Computed values

| crystal | space group | system | functional | remark | result |
|---|---|---|---|---|---|
| amorphous In-Zn oxide (In:Zn = 1:3) | - | O atom (bonded to 1 In and 3 Zn; 2.73 Å from the defect) at two interstitial H from a split H2 (charge 0; as one H on metal and a hydroxyl; the metals nearest to either H are Zn at 1.6 Å, Zn at 1.7 Å, Zn at 2.5 Å, Zn at 2.5 Å and In at 2.7 Å) | r2SCAN | not checked against measurements; a learned potential made the glass; includes a lasting rearrangement of the glass; with the core hole its sign may differ | initial-state O 1s core-level shift (CLS) from the mean O binding energy in the defect-free film 0.12 eV; initial-state ΔBE(O 1s) vs. the same atom without the defect 0.00 eV |
| amorphous In-Ga-Zn-O (In:Ga:Zn = 1:1:2) | - | O atom (neighbours Ga at 1.97 Å (which has 4 O), Ga at 1.98 Å (4 O), Zn at 1.99 Å (4 O), In at 2.31 Å (5 O); 1.99 Å from the defect) at an O vacancy (charge +2; the missing O was bonded to 1 Ga and 3 Zn; nearest metals Zn at 1.7 Å, Zn at 2.4 Å, Ga at 2.4 Å, Zn at 3.0 Å and Ga at 3.3 Å) | LAK on r2SCAN geometries | such values missed their lab check; a learned potential made the glass; includes a lasting rearrangement of the glass | ¹⁷O C_Q -1.99 MHz; EFG asymmetry parameter η 0.06 |
| slab of Pca2_1 HfO₂(111) in contact on both sides with the (111) surface of short-circuited vanadium electrodes | - | 6 cation layers thick, bcc V strained to match the film, single domain with abrupt interfaces, polarization relative to cubic fluorite | PBEsol with a finer k-mesh on r2SCAN+rVV10 geometries | the same calculation in HSE06 missed its lab check; an electrode reconstructed | Φ_n (P pointing away from the interface) 1.08 eV; electron barrier Φ_e at the interface with positive bound polarization charge 1.23 eV; E_F − E_V at the interface that the polarisation points away from 3.28 eV; p-type Schottky barrier with polarisation pointing towards the interface 3.13 eV |
| amorphous In-Ga-Zn-O (In:Ga:Zn = 1:3:6) | - | O atom (bonded to 1 Ga and 3 Zn at 1.83 to 2.41 Å), defect-free, melt-quenched sample 6 | r2SCAN | such values missed their lab check; a learned potential made the glass | ¹⁷O C_Q 2.87 MHz; EFG asymmetry parameter η 0.74 |
| Mn cluster with 3 atoms on H-covered Si(111), at one H per top Si atom | - | lowest-energy motif found, surface reactions not excluded | rev-vdW-DF2 | the same calculation in r2SCAN+rVV10 missed its lab check; it reacts with the surface, and a lower structure may well be missing; its magnetic state differs between methods | mean adsorption energy per atom relative to free atoms (positive = exothermic) 2.16 eV |
| gaseous NbBr3 | - | name: niobium tribromide | binary-encounter-Bethe (BEB) theory on G0W0 levels//ωB97X-D3(BJ) | not checked against measurements | maximum of the total ionization cross section σ_ion(E) for electron collisions 17.9 Å²; incident electron energy at maximum ionization cross section 61 eV |
| copper | Fm3̄m | Ge impurity on the (100) surface, substitutional Ge on a mid-terrace top-layer Cu site of unreconstructed vicinal (9 1̄ 1), 11.4 Å wide terraces, one Ge every 7.6 Å along the [011] step direction | PBEsol | - | perpendicular distance d_⊥ above the bulk-terminated terrace 0.15 angstrom; nearest Ge–Cu separation 2.48 angstrom |
| monoclinic hafnium oxide | P2₁/c | interstitial nitrogen neighboring a titanium-for-hafnium substitution, net magnetization 0 μB (q = +3), 1 μB (q = +2), metastable geometry for q = +2 | HISS | it has rearranged away from the named sites; such values missed their lab check | PL band width W(0 K) for electron capture by the +3 state 0.61 eV |
| c-BN:C (F-43m) with C_N on 3.12% of N sites, 2.7×10²¹ cm⁻³ | - | ordered neutral dopants, r2SCAN lattice parameters of the pristine host, site symmetry -43m, spin-orbit coupling neglected | TASK on r2SCAN geometries | not checked against measurements; another form is close in energy, and other methods may prefer it | shift of the lowest split CBM level upon doping 0.080 eV; spectral weight of the lowest CBM-derived level 67 %; doping-induced shift of the second-lowest level of the split conduction band edge 0.191 eV; fraction of conduction-band-edge spectral weight in the second lowest of the split levels 33 % |
| N replacing O near the interface of an amorphous HfO₂ layer on amorphous InGa₃Zn₂O₈ | - | interface 1, depth 1.1 Å into a-HfO₂, 3 hafnium neighbors | HISS | one site in one model; shallow levels aren't counted; includes a wider rearrangement of the stack; a more oxidized form may be more stable | most stable defect charge state with the Fermi energy at the amorphous InGa₃Zn₂O₈ valence-band edge 5 e; thermodynamically stable charge state for E_F at the a-InGa₃Zn₂O₈ CBM -1 e |
| HfZrO4 | Pc | Al on Zr's site next to W on Hf's site, polar orthorhombic phase, Hf and Zr in alternate (001) planes, charge -1, spin 1, about C1 symmetry, nucleus: Hf with 7 O at 2.05 to 2.24 Å, 3.46 Å from the atom with the most spin | HSE06 | hardly checked against measurements for such a metal; the isotropic part lacks core polarization | Hf-177 isotropic HFCC 6.93 MHz; ¹⁷⁷Hf anisotropic hyperfine parameter b (A∥ = a + 2b) 0.32 MHz |
| transfer of CH₃C(O)CHC(CH₂)O from adsorbed Ni(CH₃C(O)CHC(CH₂)O) onto the Al-terminated Ni₂Al₃(101̄1) surface leaving Ni as an adatom | - | - | rev-vdW-DF2 | this method puts whole depositions too far uphill | ΔE_rxn (species adsorbed separately) -0.70 eV |
| α-cristobalite SiO₂(101) surface with 4.9 single silanol groups per nm² | - | band of the Si-O stretch of OH bonded to Hf and Si (mixed with the torsion of OH bonded to Si; 2 modes per cell) at the reacting site before the step Hf-O-H* + Ti(OMe)4 → Hf-O-Ti(OMe)3* + MeOH (earlier: HfCl4 binds at O-H and loses Cl as HCl, then H2O replaces the grafted group's Cl with OH, releasing HCl (three times)), simulation cell of 1.6 nm² | rev-vdW-DF2 | not checked against measurements | IR intensity per cell with the field normal to the surface 41 km/mol |
| In₃AlAs₄ | P4̄3m | potassium-for-aluminum substitution, alloy with an ordered atomic arrangement | DD-RSH-CAM | - | highest stable charge state 1 e; lower end of the stable charge-state range -2 e |
| Si on Ga's site with added H near the interface of Si3N4 on the polar faces of Al0.25Ga0.75N | - | cation-polar (0001) Al₀.₂₅Ga₀.₇₅N/Si₃N₄ interface #1, site 3.2 Å into Al₀.₂₅Ga₀.₇₅N | HSE06 | one site in one model; the passivant doesn't stay bonded at the defect; not checked against measurements | E_bind(H) referenced to H interstitial 5.8 Å deep in Al₀.₂₅Ga₀.₇₅N, E_F at valence-band maximum of Al₀.₂₅Ga₀.₇₅N, positive for binding -0.58 eV; binding energy of H (positive for bound) referenced to the H interstitial 5.8 Å deep in Al₀.₂₅Ga₀.₇₅N, E_F at midgap of Al₀.₂₅Ga₀.₇₅N -0.58 eV |
| reactant complex of the gas-phase oxidative addition Rh(acac)(cod) + CH3OH → RhH(CH3O)(acac)(cod) | - | singlet; acac: acetylacetonate, cod: 1,5-cyclooctadiene | ωB97X-D3(BJ) | - | S_rel (298 K, 1 bar, separated reactants as zero) -146.2 J/(mol K); Hirshfeld charge of the first reactant fragment 0.07 e |
| aqueous conversion of [Cu(C2H6O2)(H2O)2]⁺ (distorted T-shaped, singlet, ligand bound by 1 alcohol OH, protonated at alcohol O and coordinated alcohol O) to [Cu(C2H6O2)(H2O)3]⁺ (tetrahedral, singlet, ligand bound by 1 alcohol OH, protonated at alcohol O and coordinated alcohol O) | - | balanced by liquid water; ligand, in any protonation state: ethylene glycol | LC-ωPBE-D3(BJ)/SMD//B3LYP-D4 with no outer waters | not checked against measurements | ΔG⦵ at 25 °C 12.9 kJ/mol |
| interstitial Si near the interface of HfO2/SiO2 on Si(001) | - | 2.2 Å into the amorphous SiO2 from interface 2, the first interface of SiO2 with HfO2, bonded to 4 O at charge +2, bonded to 2 O at charge 0, Fermi level at the VBM of Si, against Si | HISS | one site in one model; includes a wider rearrangement of the stack; the defect moves or rebonds away from this site; not checked against measurements | defect formation energy in charge state 0 2.42 eV |
| the reaction Rh(cyclo[C(CHCH3)CHCHCHCH])(chd)* → Rh(chd)* + cyclo[C(CHCH3)CHCHCHCH]* on Rh(111) | - | chd: 1,3-cyclohexadiene | harmonic transition-state theory on optB88-vdW//rev-vdW-DF2 | the same calculation in rev-vdW-DF2 missed its lab check on barriers | log10 of the reverse rate constant in s⁻¹ at 300 °C, per site at unit coverages 3.6 |
| amorphous In-Ga-Zn-O (In:Ga:Zn = 1:2:1) | - | O atom (bonded to 2 In, 1 Ga and 1 Zn at 1.85 to 2.39 Å), defect-free, melt-quenched sample 5 | HSE06 on r2SCAN geometries | such values missed their lab check; a learned potential made the glass | ¹⁷O C_Q 4.17 MHz |
| Ta₂O₅ in the amorphous state | - | reaction Ta-O + HBr → Ta-Br + H-O of one molecule with one Ta-O bond, one scissile bond of 1.89 Å selected for a low-lying transition state, with 5 O around the target Ta and 2 Ta around the leaving O, whose other bond is at 160° to it | r2SCAN+rVV10 | a learned potential made the glass | theoretical supercell bandgap at the Γ point prior to insertion of the molecule 3.66 eV |
| GaN, layered hexagonal, buckling suppressed by constraint, cation-site dopants Mg (16.7%) and Zr (16.7%) | - | in-plane lattice fixed to that of wurtzite (0001) at +2% biaxial strain, one Ga₃₂Mg₈Zr₈N₄₈ special quasirandom structure | r2SCAN | not checked against measurements | energy relative to the wz film 245.7 meV per formula unit |
| 4H-silicon carbide | - | carbon vacancy neighboring a vanadium-for-silicon substitution, C_h plus Si_h, net spin 0 μB at charge -1, 1 μB at charge -2, metastable at charge -2 | r2SCAN | such barriers missed their lab check, and real ones can be far lower | classical thermal barrier for electron capture from the 1D configuration-coordinate model, starting charge state -1 0.02 eV; electron capture barrier from Marcus theory (initial charge state -1) 0.02 eV |
| Ga-site-doped GaAs (F-43m) with 6.9×10²⁰ Hg atoms per cm³ (3.12% of that sublattice) | - | periodically doped with neutral impurities, r2SCAN cell parameters from before doping, excluding SOC | TASK on r2SCAN geometries | not checked against measurements | dopant-induced VB edge shift (host-core reference) 0.168 eV; valence-band-edge spectral weight after doping 88 %; Hg character of the VBM 5.0 %; conduction-band shift ΔE_c relative to the undoped crystal, aligned at the host cores 0.035 eV; retained spectral weight at the conduction band minimum (CBM) 96 %; fraction of the conduction band edge state on mercury 0.4 % |
| subsurface N interstitial at the Si-terminated NiSi₂(111) surface | - | 5.9 N/nm² adlayer (3 per cell), weakest-bound atom placed in its most stable position 2.58 to 5.16 Å beneath the surface, all others adsorbed | rev-vdW-DF2 | this method missed its lab check on pure metals; the layer reconstructs the surface, and other reconstructions may be lower; a whole plane shifted sideways, so it may depend on the slab's size | relative energy (on-surface nitrogen taken as zero) 1.22 eV |
| (0001)-oriented beta-Si₃N₄ with surface concentrations of 6.0 NH₂/nm2 and 6.0 NH/nm2 | - | reaction N-Zr(C5H5)(NMe2)2* + N2H4 → N-Zr(C5H5)(NMe2)(NHNH2)* + HNMe2 (co-reactant's ligand exchange; following N-H* + ZrCp(NMe2)3 → N-Zr(C5H5)(NMe2)2* + HNMe2; the grafted Zr is bonded to one NH of the surface), simulation cell of area 1.50 nm² | transition-state theory on r2SCAN+rVV10 | this method missed its lab check on barriers | log10 reaction rate (s⁻¹ per free site, from the gas, 1 Torr, 100 °C) -1.6; log10 reaction rate (s⁻¹ per free site, from the gas, 1 Torr, 200 °C) -0.9; log10 reaction rate (s⁻¹ per free site, from the gas, 1 Torr, 300 °C) -0.4; log10 reaction rate (s⁻¹ per free site, from the gas, 1 Torr, 400 °C) -0.1; decadic logarithm of the unimolecular rate constant (s⁻¹) for reaction of the adsorbed complex at 100 °C 2.4; decadic logarithm of the unimolecular rate constant (s⁻¹) for reaction of the adsorbed complex at 200 °C 4.4 |
| gallium arsenide | - | gold-for-gallium substitution, neutral defect with 2 unpaired electrons, concentration 1 × 10²⁰ cm⁻³ | r2SCAN + T-matrix and Boltzmann transport | this method missed its lab check; leaves out scattering by the defect's spin or reorientation; rough, as its electronic state depends on the k-points; sensitive to a small gap between the defect's levels | LTC at 300 K with the defect modelled solely by its mass difference ΔM 25.7 W m⁻¹ K⁻¹; κ_L (300 K, defect IFC perturbation only) 19.3 W m⁻¹ K⁻¹ |
| clean (0001) face of α-phase Al₂O₃ | - | band of the rock of CH3 bonded to N (the 2nd highest in wavenumber of 4 such; one mode per cell) at the reacting site after the step SiMe2(NMe2)2 → SiMe2(NMe2)* + NMe2*, simulation cell of 1.4 nm² | r2SCAN+rVV10 | not checked against measurements; other bonds also changed, which the equation doesn't show; the product may have lower forms | IR intensity per cell with the field normal to the surface 1.7 km/mol |
| O-decorated Σ5(001) twist GB in fcc-Ir | - | substitutional at Ir site, 2.71 solute atoms/nm² | PBEsol + Landauer transport | the same calculation in r2SCAN missed its lab check on pure metals' clean boundaries; may not be converged | RA_doped − RA_clean 0.181 fΩ m²; specific resistance 0.782 fΩ m²; average reflection probability R 61.5 %; ballistic Landauer conductance per unit area 0.7857 ×10¹⁵ S/m² |
| molybdenum disilicide | I4/mmm | freestanding 1.13 nm (110) film, slab of 5 atomic layers, ordered Cl adlayer (5.6 atoms/nm²) on the top surface, 300 K, transport along [11̄1̄] | PBEsol on rescaled r2SCAN geometries | not checked against measurements | ballistic conductance per unit width G/W 5.91 G₀/nm; ballistic conductance per unit cross-sectional area 0.405 ×10¹⁵ S/m²; ballistic conductance per unit area relative to bulk 2.60; σ/σ_bulk in the constant relaxation time approximation with τ = τ_bulk 1.59; fraction of the adsorbate-free film's ballistic conductance along the same lattice direction 1.18 |
| Be-substituted polar orthorhombic Hf₀.₅Zr₀.₅O₂ with Be on 3.12% of cation sites and 1.56% of the O sites vacant to compensate it | - | biaxially strained (0%) (001) film, single Zr₁₆Hf₁₅BeO₆₃ SQS, coherent polarization reversal, O-crossing path through Pbcm (cation planes traversed) | r2SCAN+rVV10 | not checked against measurements | switching barrier E_b 145.8 meV per formula unit; energy of the switched state relative to the initial state, with the dopant sites unchanged 1.0 meV per formula unit; spontaneous polarization P_s (half the switched charge along c) 71.3 μC/cm2 |
| amorphous In-Ga-Zn-O (In:Ga:Zn = 2:1:3) | - | 11 O atoms (those within 4 Å of the defect) at an O vacancy (charge 0; the missing O was bonded to 1 Ga and 2 Zn; nearest metals Ga at 1.4 Å, Zn at 1.5 Å, Zn at 2.1 Å, Zn at 3.1 Å and In at 3.5 Å) | r2SCAN | not checked against measurements; a learned potential made the glass | initial-state ⟨E_B(defect) − E_B(no defect)⟩ for the O 1s level of the same atoms 0.05 eV |